Calculated properties

Task: estimate the Stillinger-Weber (force field) result for CdZn3S4 (cadmium zinc sulfide) (P3m1) (biaxially strained by +0.75% in the (10-10) plane).
Answer: E(ε) − E(0) 0.970 meV/atom and average in-plane normal stress (+ tensile, − compressive) 0.977 GPa

Q: What does DFT (PBE) give for B1 ZnO (biaxially strained by +0.5% in the (001) plane)?
A: The E(ε) − E(0) is 0.363 meV/atom and the average in-plane normal stress (+ tensile, − compressive) is 1.079 GPa.

Q: What does DFT-LDA give for a free-standing 2D crystal of TlGaS2 (thallium gallium sulfide) (biaxial in-plane strain ε = +2%)?
A: The E(ε) − E(0) is 5.873 meV/atom and the average in-plane stress (tensile positive) is 1.624 N/m.

Q: What does r2SCAN meta-GGA give for Hf2PtNiGe2 (hafnium platinum nickel germanide) (P-4m2) (biaxially strained by +2% in the (001) plane)?
A: The E(ε) − E(0) is 9.991 meV/atom and the average in-plane normal stress (+ tensile, − compressive) is 4.507 GPa.

Task: estimate the DFT-LDA result for WMoO6 (tungsten molybdenum oxide) (P4cc) (+1% (001) biaxial strain, out-of-plane dimension fixed) (remark: doubtful: it includes the strain energy of another functional's geometry).
Answer: E(ε) − E(0) 3.984 meV/atom

Task: estimate the SevenNet-l3i5 (machine-learned potential) result for GaAlP2 (Pmc21) (+2.4% uniaxial strain along [001]).
Answer: E(ε) − E(0) 5.507 meV/atom and applied uniaxial stress (σ > 0 for tension) 3.552 GPa

Q: What does DFT (PBEsol) give for PdNiSi2 (palladium nickel silicide) (Pmn21) (under uniaxial strain of -2.4% in the [010] direction)?
A: The E(ε) − E(0) is 4.985 meV/atom and the applied uniaxial stress (σ > 0 for tension) is -4.785 GPa.

Q: What does DFT (PBEsol) give for a free-standing 2D crystal of SnPtSe4 (tin platinum selenide) (biaxial in-plane strain ε = +2%)?
A: The E(ε) − E(0) is 8.405 meV/atom and the average in-plane stress (tensile positive) is 1.619 N/m.

Q: What does DFT (PBE) give for Al2PSb (P-4m2) (under uniaxial strain of +1.2% in the [100] direction)?
A: The E(ε) − E(0) is 1.016 meV/atom and the applied uniaxial stress (σ > 0 for tension) is 1.132 GPa.

Task: estimate the DFT (PBE) result for Cu2O (copper oxide) (Pn-3m) (+2.4% (111) biaxial strain, out-of-plane dimension fixed).
Answer: E(ε) − E(0) 9.768 meV/atom and average in-plane normal stress (+ tensile, − compressive) 4.921 GPa

Q: What does DFT (PBEsol) give for Cs4H4Se3SO16 (P1) (+2.25% [100]/[010] shear strain)?
A: The E(ε) − E(0) is 0.120 meV/atom and the shear component of the stress tensor is 0.100 GPa.

Task: estimate the DFT-LDA result for a free-standing 2D crystal of Ge2SSe (uniaxially strained in-plane by +2%, normal to a shortest lattice vector, remaining dimensions unchanged).
Answer: E(ε) − E(0) 1.264 meV/atom and in-plane uniaxial stress (+ tensile, − compressive) 0.625 N/m